Computed values

4H-SiC, P(C)–P(Si) pair, 4H polytype, charge +1, spin 1/2, on the hexagonal site of C and the quasi-cubic site of Si, about Cs symmetry, nucleus: Si with 4 C at 1.88 to 1.89 Å, 2.77 Å from the atom with the most spin, mean of 2 alike by DFT-HSE06 (remark: this charge is never the stable one; the isotropic part lacks core polarization) -> ²⁹Si principal hyperfine coupling constant (smallest in magnitude) -14.4 MHz, intermediate-magnitude principal value of the ²⁹Si hyperfine tensor -14.8 MHz, largest-magnitude principal component of A(²⁹Si) -18.0 MHz